{"formula": "rhombohedral Ni3S2", "case": "(10-14)-oriented surface, no spin", "xc": "r²SCAN", "surface energy σ [J/m²]": 1.07}
{"formula": "FeSi-type PtAl", "case": "(201)-oriented surface", "xc": "r²SCAN", "surface energy σ [J/m²]": 1.79}
{"formula": "Zr5ZnSn3", "sg": "P63/mcm, hexagonal", "case": "(0001)-oriented surface", "xc": "r²SCAN", "surface energy σ [J/m²]": 1.64}
{"formula": "BaZr4S8", "sg": "R-3m, rhombohedral", "case": "(0001)-oriented surface", "xc": "r²SCAN", "surface energy σ [J/m²]": 0.34}
{"formula": "TlCu2Te2", "sg": "I4/mmm, tetragonal", "case": "(105)-oriented surface", "xc": "r2SCAN+rVV10", "surface energy σ [J/m²]": 0.39}
{"formula": "Fe3Pt", "sg": "P63/mmc, hexagonal", "case": "(10-13)-oriented surface", "xc": "r²SCAN", "remark": "perhaps lowered by a distortion", "surface energy σ [J/m²]": 1.92}
{"formula": "Nb3Ga2", "sg": "P4/mbm, tetragonal", "case": "(221)-oriented surface", "xc": "r²SCAN", "surface energy σ [J/m²]": 2.41}
{"formula": "wurtzite CdSe", "sg": "P63mc, hexagonal", "case": "(11-20)-oriented surface", "xc": "r2SCAN+rVV10", "surface energy σ [J/m²]": 0.44}